Computed values

Al2Pt4MnCr (P4/mmm) was studied in SevenNet-l3i5 (machine-learned potential) (remark: not the ground state), where its bulk modulus equals 188 GPa.
Within EAM (force field), Ni4PdPtCo2 (Pmm2) is found to have a bulk modulus of 187 GPa.
Within SevenNet-l3i5 (machine-learned potential), Ag3Au2 (R-3m) is found to have a bulk modulus of 114 GPa.
Ag3Mn (Pm-3m) was studied in GGA-PBEsol (remark: not the ground state), where its bulk modulus equals 112 GPa.
AlTaTi2 (P4/mmm) was studied in GGA-PBEsol, where its bulk modulus equals 134 GPa.
Al3CuP2Te2 (P-4m2) was studied in PBEsol+U+SOC, where its bulk modulus equals 70 GPa.
C12H8N2Se4 (P-1) was studied in r2SCAN+D3(BJ), where its bulk modulus equals 16 GPa.
Within GGA-PBEsol, Zn2Cr4CP (P-3m1) is found to have a bulk modulus of 179 GPa.
Within PET-MAD-S 1.6 (machine-learned potential), BeHg2STe2 (I-4m2) is found to have a bulk modulus of 50 GPa.
Pt3Co3Ni4 (P3m1) was studied in EAM (force field), where its bulk modulus equals 186 GPa.
Within DFT-LDA, ZrPbN2 (R-3m) is found to have a bulk modulus of 172 GPa.
Within GGA-PBEsol, NiRu2W (P4/mmm) is found to have a bulk modulus of 318 GPa.
Within SevenNet-l3i5 (machine-learned potential), CdZnCe (P6_3/mmc) is found to have a bulk modulus of 56 GPa.
NiIrSr (Imma) was studied in HSE, where its bulk modulus equals 118 GPa.
Within MACE-MPA-0 (machine-learned potential), Cs2MnBr4 (I4/mmm) (remark: not the ground state) is found to have a bulk modulus of 7 GPa.
Within MACE-MPA-0 (machine-learned potential), Cd2Cu3AsO6 (C2/m) is found to have a bulk modulus of 106 GPa.
Within MACE-MPA-0 (machine-learned potential), TiGe3 (Cmcm) is found to have a bulk modulus of 106 GPa.
Within MACE-MPA-0 (machine-learned potential), ordered Hf0.125Zr0.875 (Immm) is found to have a bulk modulus of 103 GPa.
Within HSE, ZrSiS4 (I4_1/amd) is found to have a bulk modulus of 88 GPa.
Rb2NaBi (P63/mmc) (on the lattice of K2NaBi) was studied in GGA-PBEsol, where its bulk modulus equals 18 GPa.
ordered Cd0.25Hg0.75Se0.5Te0.5 (Cmm2) was studied in PET-MAD-S 1.6+D3(BJ) (machine-learned potential), where its bulk modulus equals 44 GPa.
Within SevenNet-0 (machine-learned potential), Al2MnB2 (P4/mbm) is found to have a bulk modulus of 202 GPa.
Within MACE-MPA-0 (machine-learned potential), RuBiK2O6 (Fm-3m) is found to have a bulk modulus of 81 GPa.
In2ZnS2TeSe (P1) was studied in SevenNet-l3i5 (machine-learned potential), where its bulk modulus equals 30 GPa.